DFT results

interstitial H near the interface of amorphous HfO2 on monolayer MoS2, 0.2 Å into the amorphous HfO2 from interface 1, bonded to 1 O at charge +1, bonded to 1 Hf at charge -1 by HSE06+D3(BJ) (remark: one site in one model; shallow levels aren't counted) => stable charge across the gap of monolayer MoS2 1 e
In-Ga-Zn oxide (amorphous, 1:1:4 metal atomic ratio), O atom (neighbours Ga at 1.90 Å (which has 5 O), In at 2.10 Å (6 O), Zn at 2.11 Å (4 O), Zn at 2.20 Å (4 O); 2.79 Å from the defect) at an O vacancy (charge 0; the missing O was bonded to 1 Ga and 3 Zn; nearest metals Zn at 1.5 Å, Ga at 1.6 Å, Zn at 2.2 Å, Zn at 2.6 Å and Zn at 2.8 Å), broadened by 1 eV, energy scale aligned to the experimental peak of ZnO by r²SCAN with a full core hole (remark: not checked against measurements; a learned potential made the glass; includes a lasting rearrangement of the glass) => peak cross-section of the O K-edge absorption (1st of 3 peaks) 1.13 Mb, peak cross-section of the O K-edge absorption (2nd of 3 peaks) 0.77 Mb, peak cross-section of the O K-edge absorption (3rd of 3 peaks) 0.43 Mb
HfZrO$_{4}$ [Pc, monoclinic], N substituting for O, polar orthorhombic phase, Hf and Zr in alternate (001) planes, charge 0, spin 1/2, on the O site with 2 Hf and 1 Zr at a mean 2.11 Å, about C1 symmetry, nucleus: Zr with 6 O at 2.04 to 2.29 Å and 1 N at 2.20 Å, 2.2 Å from the atom with the most spin by DFT-HSE06 (remark: this charge is never the stable one; the isotropic part is numerically unsure by about 3 MHz; the isotropic part lacks core polarization) => principal ⁹¹Zr hyperfine value (smallest in size) 9.46 MHz, principal ⁹¹Zr hyperfine value (middle in size) 11.1 MHz, principal ⁹¹Zr hyperfine value (largest in size) 11.7 MHz
La interstitial in a-Ta$_{4}$N$_{5}$, optimized from starting points in the largest free-volume pockets, avg. over sites by RPBE on r²SCAN geometries (remark: the same calculation in r2SCAN missed its lab check; a learned potential made the glass; other atoms move most in some hops; the glass settled further at some sites; single hops understate the barrier to diffusion) => barrier of the easiest single hop 1.96 eV, solution energy at the easiest hop's saddle (against bulk La) 1.24 eV
Ru(0001) surface with a 1/4 ML p(2×2) oxygen adlayer in hcp hollow sites, C atom (in C6H6, which has no bond to the surface; bonded to H and 2 C; one of 6 alike) of reacted Mo(C6H6)2 (split into C6H6Mo (on O and Ru) and C6H6 (with no bond to the surface)), adsorption density 0.99 nm⁻² by r²SCAN ΔSCF on r²SCAN+rVV10 geometries (remark: not checked against measurements; other products may be lower; a charge-transfer final state, so the main line may lie higher) => core-level C 1s binding-energy shift (relative to C bonded to H, 2 C and Mo in gaseous Mo(C6H6)2, after adding the adsorbate-free surface's work function) -0.30 eV, final-state (screening) part of the C 1s shift (relative to C bonded to H, 2 C and Mo in gaseous Mo(C6H6)2, after adding the adsorbate-free surface's work function) -1.32 eV
(101) surface of α-cristobalite SiO$_{2}$ with a single-silanol density of 4.9 nm⁻², adsorbed product of the step O-Hf(MeCp)2(OMe)* → O-HfH(MeCp)2* + H2C=O (earlier: Hf(MeCp)2Me(OMe) binds at O-H and loses Me as CH4), adsorption density 0.61 nm⁻² by r²SCAN on r²SCAN+rVV10 geometries (remark: the product may have lower forms) => shift of the vacuum level by the adsorbate (relative to the adsorbate-free surface) -0.80 eV
BaPdSb$_{2}$ [Cmcm, orthorhombic], r2SCAN-relaxed structure, a < c < b by r²SCAN + Boltzmann transport with a constant mean free path (remark: not checked against measurements; without dispersion, so weakly bound layers or chains may lie too far apart) => transverse orbital magnetoresistance Δρ/ρ (averaged over three axes, with field times mean free path at 100 T nm) 3.4 %, transverse orbital magnetoresistance Δρ/ρ (averaged over three axes, with field times mean free path at 1000 T nm) 66 %, longitudinal orbital magnetoresistance Δρ/ρ (averaged over three axes, with field times mean free path at 100 T nm) 1.6 %, longitudinal orbital magnetoresistance Δρ/ρ (averaged over three axes, with field times mean free path at 1000 T nm) 23 %
gas-phase dissociative ionization e⁻ + InMe(OMe) → In(OMe) + CH3⁺ + 2 e⁻ by r²SCAN-D4//ωB97X-D3(BJ) (remark: not checked against measurements) => thermochemical threshold energy at 0 K 10.79 eV
monoclinic HfO$_{2}$($\bar{1}$11) hydroxylated to 2.3 bridged and 2.3 terminal OH groups/nm², C atom (bonded to 2 N, and to Hf of the surface) of intact adsorbed 1,3-dimethylimidazol-2-ylidene, adsorption density 0.76 nm⁻² by PBEsol ΔSCF on r²SCAN+rVV10 geometries (remark: its lab check passed, but had no case like this) => core-level C 1s binding energy (from the vacuum level of the adsorbate-free surface, calibrated to one measured line) 291.04 eV
Si(111), with one H on each top Si atom, ordered monolayer of the alkyne C8H6 (Si-H* + R-C≡CH → Si-CH=CHR*, R = phenyl), 3.13 molecules per nm², 2 per cell by rev-vdW-DF2 (remark: this kind of calculation missed its lab check; such tilts were far too large) => mean tilt of the tails from the surface normal 4 degrees
AlH(N(CH$_{3}$)$_{2}$)(ads) → AlH(ads) + N(CH$_{3}$)$_{2}$(ads) on IrAl(110) (Al/Ir-terminated) by RPBE//rev-vdW-DF2 (remark: this method puts whole depositions too far uphill; a bond is so stretched that an adsorbate may be little more than its pieces) => reaction energy (each species adsorbed separately) 1.36 eV
4H-SiC, Rh interstitial, total magnetization (μB): 1 for q = +2, 2 for q = +1 by DD-r²SCAN (remark: the spin is unsure; the carrier changes its orbital on the way; such barriers missed their lab check, and real ones can be far lower) => Marcus capture barrier (electron capture at charge +2) 2.01 eV, Marcus capture barrier (hole capture at charge +1) 0.31 eV